Ge4Mn7Ti (C2/m) by DFT-PBEsol → average distance between Mn and its 9 nearest neighbours 2.553 Å, average distance between Ti and its 9 nearest neighbours 2.559 Å
MnSi2 (P6422) by PET-OMat-S (machine-learned potential) → modulus of rigidity (Hill average) 33.56 GPa, isotropic Young's modulus in the Voigt–Reuss–Hill (VRH) scheme 95.10 GPa, elastic stiffness c11 318.5 GPa, elastic stiffness c12 125.9 GPa, elastic stiffness c13 129.8 GPa, elastic stiffness c33 309.4 GPa